We ran r2SCAN with HSE06 band edges on a Zr-on-La substitution in LaHPo in P-6m2 and found that its (1+/0) CTL above the VBM is 2.22 eV and its (1+/0) CTL below the CBM is 0.02 eV.
We ran r2SCAN with HSE06 band edges on H in an interstitial position in orthorhombic BeSiN₂ in Pna2₁ and found that its (1+/1-) CTL above the VBM is 3.97 eV and its (1+/1-) CTL below the CBM is 2.53 eV.
We ran r2SCAN with HSE06 band edges on the Ta self-interstitial in orthorhombic Ta₂ZnO₆ (remark: further charges may be stable) and found that its (5+/3+) CTL above the VBM is 3.58 eV, its (5+/3+) CTL below the CBM is 1.07 eV, its (3+/2+) CTL above the VBM is 3.99 eV, its (3+/2+) CTL below the CBM is 0.66 eV, its (2+/1+) CTL above the VBM is 4.04 eV and its (2+/1+) CTL below the CBM is 0.62 eV.
We ran r2SCAN with HSE06 band edges on Sn on Bi's site in BiVO4 in Pbcn and found that its (1+/1-) CTL above the VBM is 2.26 eV and its (1+/1-) CTL below the CBM is 1.48 eV.
We ran DD-RSH-CAM on the O vacancy in Nb₂Ba₂O₇ in Cmc2₁ (position 4a, x/a = 0, y/b = 0.3, z/c = 0.21) (remark: further charges may be stable) and found that its (2+/1+) CTL above the VBM is 4.25 eV and its (2+/1+) CTL below the CBM is 1.19 eV.
We ran DFT-HSE06 on Sm on Ag's site in Ag3AuSe2 in I4132 (remark: further charges may be stable; 4f levels left out) and found that its (2+/1+) CTL above the VBM is 0.86 eV, its (2+/1+) CTL below the CBM is 0.03 eV, its (1+/0) CTL above the VBM is 0.89 eV and its (1+/0) CTL below the CBM is 0.00 eV.
When Mg vacancy in Mg2Ga2SeS4 in P-3m1 is calculated with DFT-HSE06, the (2+/0) CTL above the VBM is 0.34 eV and the (2+/0) CTL below the CBM is 1.00 eV.
We ran DD-RSH-CAM on antisite S on the B sublattice in SrB₂S₄ in P2₁/c (4e site (0.27, 0.73, 0.82)) (remark: further charges may be stable) and found that its (0/1-) CTL above the VBM is 1.71 eV, its (0/1-) CTL below the CBM is 2.78 eV, its (1-/3-) CTL above the VBM is 2.66 eV and its (1-/3-) CTL below the CBM is 1.82 eV.
When a C-on-O substitution in Ba₃As₂P₄O₁₆ in C2/c (Wyckoff site 8f, x = 0.16, y = 0.43, z = 0.34) is calculated with DFT-HSE06, the (2+/1+) CTL above the VBM is 1.63 eV, the (2+/1+) CTL below the CBM is 4.54 eV, the (1+/0) CTL above the VBM is 2.56 eV, the (1+/0) CTL below the CBM is 3.61 eV, the (0/1-) CTL above the VBM is 3.58 eV and the (0/1-) CTL below the CBM is 2.58 eV.
When a Mg-on-Ga substitution in GaIn₇P₈ in F-43m is calculated with DD-RSH-CAM, the (0/1-) CTL above the VBM is 0.05 eV and the (0/1-) CTL below the CBM is 1.41 eV.
When a pair made of a Sc-on-Hf substitution and a Ta-on-Hf substitution in HfO₂ in Pca2₁ is calculated with DFT-HSE06 (remark: some electrons of Sc_Hf–Ta_Hf(-5) may be the host's own; Sc_Hf–Ta_Hf(-5) may not be converged; some electrons of Sc_Hf–Ta_Hf(-6) may be the host's own; Sc_Hf–Ta_Hf(-6) may not be converged), the (5-/6-) CTL above the VBM is 5.90 eV and the (5-/6-) CTL below the CBM is 0.19 eV.
When a C-on-P substitution in In₄CdP₄Se in R3m (position 3a, x/a = 0, y/b = 0, z/c = 0.25) is calculated with DD-RSH-CAM, the (0/1-) CTL above the VBM is 0.06 eV and the (0/1-) CTL below the CBM is 1.28 eV.
When Se vacancy in Zn4Te3Se in P-43m is calculated with DFT-HSE06, the (2+/0) CTL above the VBM is 1.10 eV and the (2+/0) CTL below the CBM is 0.98 eV.
When the Ca self-interstitial in CaH₂P₂O₇ in C2/c is calculated with DFT-HSE06 (remark: further charges may be stable), the (2+/0) CTL above the VBM is 4.96 eV and the (2+/0) CTL below the CBM is 2.74 eV.
We ran DFT-HSE06 on O vacancy in Ba3V2O8 in R-3m (site 6c at 0 0 0.33) (remark: further charges may be stable) and found that its (2+/1+) CTL above the VBM is 3.20 eV, its (2+/1+) CTL below the CBM is 2.19 eV, its (1+/0) CTL above the VBM is 3.74 eV and its (1+/0) CTL below the CBM is 1.64 eV.
When the O vacancy in BeZn₂O₃ in Imm2 (Wyckoff site 2b, x = 0, y = 0.5, z = 0.3) is calculated with DD-RSH-CAM (remark: further charges may be stable), the (2+/1+) CTL above the VBM is 3.28 eV, the (2+/1+) CTL below the CBM is 1.88 eV, the (1+/0) CTL above the VBM is 3.47 eV and the (1+/0) CTL below the CBM is 1.69 eV.